Calculated properties

- trigonal Sr2RuGa6 [P-3m1]: r²SCAN closest Ru–Ga contact distance 2.56 Å, closest Sr–Ga contact distance 3.16 Å
- tetragonal CsBa2Mn2H11 [I4/mmm]: r²SCAN electric field gradient (EFG) V_zz at cesium nuclei -2.60 ×10²¹ V/m², η_Q(Cs) 0.00, Cs quadrupolar coupling constant C_Q (absolute value) 0.215 MHz, maximum cesium nuclear quadrupole resonance (NQR) frequency 0.046 MHz, electric field gradient (EFG) V_zz at barium nuclei 1.77 ×10²¹ V/m², η_Q(Ba) 0.00
- orthorhombic Pd8Al2Sn [Immm]: r²SCAN volume-normalized absorption cross section of a small nanosphere in water (400–700 nm) 19 μm²/μm³, volume-normalized absorption cross section of a small nanosphere in water (700–1350 nm) 4.5 μm²/μm³
- orthorhombic Zr5Nb [Cmmm]: r²SCAN electronic density of states at the Fermi level N(E_F) 1.53 per eV per atom